Calculations on Fe on Al's site in Ga3AlP4 (P-43m) (an ordered alloy) with DD-RSH-CAM (remark: this method missed its lab check on levels) yield a ZPL energy for electron capture by the 0 charge state of 1.41 eV, a lattice reorganization energy λ (e⁻ capture, initial q = 0) of 0.14 eV, a mean energy of the phonons coupled to electron capture by a center of charge 0 of 37 meV, a Huang–Rhys factor S (lower bound, electron capture, q = 0) of 3.6, a classical NMP barrier (e⁻ capture, initial charge state 0) of 3.02 eV and a free-to-bound emission peak (radiative electron capture, initial q = 0) of 1.28 eV.